Calculated properties

crystal	space group	case	theory	remark	result
Cr-Pd compound Cr<sub>3</sub>Pd<sub>2</sub>	-	(110) thin film, about 8 Å thick, with Ta for the outermost Cr	DFT-r2SCAN	doubtful	density of states N(E) averaged over approximately E<sub>F</sub> ± 0.2 eV 0.556 states/eV per atom; electron spin polarization in an energy window around E<sub>F</sub> 39.81 %; maximum site-projected spin moment 2.856 μB
tetragonal Co-Cu-Al compound CoCu<sub>5</sub>Al	I4mm	(100) surface, 6.5 Å film	DFT-r2SCAN	-	density of states N(E) averaged over approximately E<sub>F</sub> ± 0.2 eV 0.440 states/eV per atom; electron spin polarization in an energy window around E<sub>F</sub> -32.89 %; maximum site-projected spin moment 2.094 μB
Mo8Cr	I4/mmm	-	DFT-r2SCAN	-	density of states N(E) averaged over approximately E<sub>F</sub> ± 0.2 eV 0.570 states/eV per atom
hexagonal Ti-Ta compound Ti<sub>2</sub>Ta	P6/mmm	-	r2SCAN+SOC	-	density of states N(E) averaged over approximately E<sub>F</sub> ± 0.2 eV 1.236 states/eV per atom; avg. Fermi velocity v<sub>F</sub> 2.822 10⁵ m/s
tetragonal Ti-V-Sn compound Ti<sub>2</sub>VSn	P4/mmm	(110) surface, 9.3 Å film	DFT-r2SCAN	-	density of states N(E) averaged over approximately E<sub>F</sub> ± 0.2 eV 1.249 states/eV per atom
cubic Sc-Rh-Cu-Al compound ScRhCuAl	F-43m	(110) surface, 8.7 Å film	DFT (LDA)	-	density of states N(E) averaged over approximately E<sub>F</sub> ± 0.2 eV 0.631 states/eV per atom
orthorhombic Ni-Cu-Al compound Ni<sub>6</sub>Cu<sub>5</sub>Al	Immm	(001) surface, 5.3 Å film	DFT-HSE06	-	density of states N(E) averaged over approximately E<sub>F</sub> ± 0.2 eV 0.501 states/eV per atom
trigonal C2 Sb2 Ti3 V1	P3m1	-	DFT-HSE06	-	density of states N(E) averaged over approximately E<sub>F</sub> ± 0.2 eV 0.375 states/eV per atom
tetragonal scandium hafnium nitride (ScHf<sub>4</sub>N<sub>4</sub>)	I4/m	(001) surface, 4.5 Å film	DFT-PBEsol	-	density of states N(E) averaged over approximately E<sub>F</sub> ± 0.2 eV 0.383 states/eV per atom
monoclinic Nb1 S3 Te3 W2	Cm	2D form, 3 layers	TASK	-	density of states N(E) averaged over approximately E<sub>F</sub> ± 0.2 eV 0.368 states/eV per atom
hexagonal Ti-In compound Ti<sub>2</sub>In	P6<sub>3</sub>/mmc	(11-20) surface, 7.0 Å film	DFT (LDA)	-	density of states N(E) averaged over approximately E<sub>F</sub> ± 0.2 eV 1.727 states/eV per atom
tetragonal yttrium hafnium antimonide (YHfSb)	P4/nmm	(100) surface, 8.5 Å film	r2SCAN+rVV10	-	density of states N(E) averaged over approximately E<sub>F</sub> ± 0.2 eV 1.022 states/eV per atom
Ti4AuZn	P4/mmm	(110) surface, 4.2 Å film	DFT-HSE06	-	density of states N(E) averaged over approximately E<sub>F</sub> ± 0.2 eV 0.991 states/eV per atom
W-Ag compound W<sub>5</sub>Ag	-	(010) thin film, about 14 Å thick ({100} on the underlying cubic axes), with Ta for the outermost W	DFT (LDA)	-	density of states N(E) averaged over approximately E<sub>F</sub> ± 0.2 eV 1.126 states/eV per atom
monoclinic Au-Ag-In compound AuAg<sub>4</sub>In	C2/m	-	DFT-PBEsol	-	density of states N(E) averaged over approximately E<sub>F</sub> ± 0.2 eV 0.301 states/eV per atom; shear modulus (VRH average) 28.71 GPa; VRH-averaged elastic modulus E 79.65 GPa; Poisson's ratio (Voigt–Reuss–Hill average) 0.387; longitudinal acoustic velocity (polycrystalline average) 3.632 km/s; polycrystalline shear wave velocity 1.558 km/s
orthorhombic Ru-Co-Ni compound RuCo<sub>4</sub>Ni<sub>3</sub>	Pmm2	(110) surface, 8.1 Å film	DFT-r2SCAN	-	density of states N(E) averaged over approximately E<sub>F</sub> ± 0.2 eV 0.881 states/eV per atom; electron spin polarization in an energy window around E<sub>F</sub> -64.63 %; maximum site-projected spin moment 2.071 μB